DFT results

## one Ni atom on free-standing monolayer 1T-TiS2 with one S vacancy in the upper face
HSE06+rVV10 on r2SCAN+rVV10 geometries results
remark: the same calculation in r2SCAN+rVV10 missed its lab check
−ΔE_ads at the most stable site, relative to the free atom: 3.50 eV
relative energy of the permeation transition state (reference: isolated atom): -1.79 eV
lowest-energy-site energy with respect to an adatom on the pristine monolayer: 0.03 eV
ETS for penetration vs. adatom on the pristine sheet: 1.74 eV

## amorphous indium gallium oxide with an atomic In:Ga ratio of 3:1, O atom (neighbours Ga at 1.92 Å (which has 5 O), Ga at 1.95 Å (5 O), In at 2.11 Å (5 O)), defect-free, quenched sample 1, 1 eV broadening, energy scale calibrated to ZnO's measured peak
r2SCAN with a full core hole results
remark: such values missed their lab check; a learned potential made the glass
O K-edge onset energy (σ = 0.25 Mb): 531.67 eV
O K-edge absorption centroid position in the 528–548 eV window: 538.91 eV
E_peak (O K-edge XAS, peak 1 of 3): 533.6 eV
position of the 2nd of 3 oxygen K-edge absorption peaks: 537.8 eV
O K-edge XANES peak position (peak 3 of 3): 540.2 eV

## reaction Hdmap* → dmap* + H* on Ni(111), Hdmap: 1-dimethylamino-2-propanol, dmap: 1-dimethylamino-2-propoxide
harmonic transition-state theory on RPBE//rev-vdW-DF2 results
remark: the reactant is unbound in this method, so this means little
base-10 logarithm of the forward reaction rate constant in s⁻¹ at 200 °C: 4.7
base-10 logarithm of the forward reaction rate constant in s⁻¹ at 300 °C: 6.0
base-10 logarithm of the forward reaction rate constant in s⁻¹ at 400 °C: 6.9

## pristine (0001) facet of α-phase Al2O3, F atom (bonded to Si, and to Al of the surface; F-Si 1.89 Å, F-surface Al 1.76 Å) of intact adsorbed SiF4, coverage 0.73 per nm²
r2SCAN ΔSCF on r2SCAN+rVV10 geometries results
remark: not checked against measurements; partly dissociated, with a bond stretched by over 18%; a bond of the surface opens
F 1s CLS vs. Si-bonded F in gas-phase SiF4: -2.42 eV
initial-state contribution to the F 1s core-level shift relative to F bonded to Si in gas-phase SiF4: -0.78 eV
final-state contribution to the F 1s core-level shift relative to F bonded to Si in gas-phase SiF4: -1.64 eV

## β-Si3N4(0001) with 6.0 NH2 and 6.0 NH per nm², band of the antisymmetric deformation of CH3 bonded to N (mixed with the antisymmetric deformation of CH3 bonded to C; scissor of CH2 bonded to C and N; 6 modes per cell) at the reacting site after the step N-H* + Hf(NEtMe)4 → N-Hf(NEtMe)3* + HNEtMe, 1.5 nm² cell
r2SCAN+rVV10 results
remark: the product may have lower forms
share of the assigned vibration in the band: 58 %

## the gas-phase oxidative addition Mo(CH2CHCH2)Cp(CO) + CH3CH2I → Mo(CH2CHCH2)(C2H5)CpI(CO)
transition-state theory with Eckart tunneling on ωB97M-V//ωB97X-D3(BJ) results
remark: this method missed its lab check on rates; may be far slower at low pressure; backside and radical paths weren't searched
log10 k_HPL at 100 °C (k in cm³/molecule/s): -26.5
log10 k_HPL at 200 °C (k in cm³/molecule/s): -24.3
log10 k_HPL at 300 °C (k in cm³/molecule/s): -22.8
log10 k_HPL at 400 °C (k in cm³/molecule/s): -21.7

## amorphous mixed oxide of indium, gallium and zinc in the atomic proportions 2:1:2, In atom (bonded to 6 O; 3.91 Å from the defect) at an O vacancy holding two H (charge +2; as one H on metal and a hydroxyl; the missing O was bonded to 3 In and 1 Ga; nearest metals Ga at 1.8 Å, In at 2.3 Å, In at 2.5 Å, In at 2.5 Å and Ga at 3.6 Å)
r²SCAN results
remark: such values missed their lab check, which had only other elements; a learned potential made the glass
C_Q (e²qQ/h) of ¹¹⁵In: -130 MHz
electric-field-gradient (EFG) asymmetry η: 0.27

## (1 0 1) RhSi surface (#62), outer planes as cut: Rh2/Rh2/Si/Si at depths of 0.0/1.7/1.9/2.4 Å, axes: 5.6 × 3.1 × 6.4 Å
r2SCAN+rVV10//rev-vdW-DF2 results
remark: not checked against measurements
surface formation energy (at mid-range chemical potentials): 4.42 J/m2